{"compound": "orthorhombic Y2Ni2Ga", "space_group": "Immm, No. 71", "method": "PET-OMat-S (machine-learned potential)", "volume per atom [Å3/atom]": 18.6}
{"compound": "orthorhombic LaI3", "space_group": "Cmcm, No. 63", "method": "r2SCAN+D3(BJ)", "volume per atom [Å3/atom]": 39.4}